When phosphorus in place of silicon close to where SiO2 meets the polar surfaces of the 4H polytype of SiC (0.8 Å inside 4H-SiC from interface 1, SiO2/4H-SiC on the (0001) Si face) is calculated with DFT-r2SCAN (remark: one site in one model; shallow levels aren't counted), the most stable defect charge state at the valence-band edge of 4H-SiC is 1 e and the most stable charge state when E_F lies at the CBM of 4H-SiC is -1 e.